Calculations on near-surface H out-diffusion in Ru(10-11) (H coverage 10.6 atoms/nm² (7 per cell), most weakly bound atom moving from its most stable subsurface site (depth ≤ 2.15 Å) to its most stable surface site, the rest staying adsorbed) with RPBE on rescaled rev-vdW-DF2 geometries (remark: not checked against measurements; the saddle leads to a state with another adatom moved) yield an overall barrier (without zero-point energy) of 0.24 eV. Calculations on the ligand transfer F* + TiCl4 → Cl* + TiFCl3, which hands Cl to a top Al atom (originally bonded to 3 O and 3 F; already with 1 Cl in place of as many F) on fluorinated alpha-Al2O3(0001), 15.3 F/nm² (A = 1.37 nm² per surface cell) with rev-vdW-DF2//r2SCAN+rVV10 (remark: r2SCAN+rVV10 missed its lab check on barriers; a higher saddle may lie on the way; a surface atom is also pulled from its site; the product has a lower form) yield an overall barrier (largest rise from any state to a later one, desorption included) of 2.22 eV.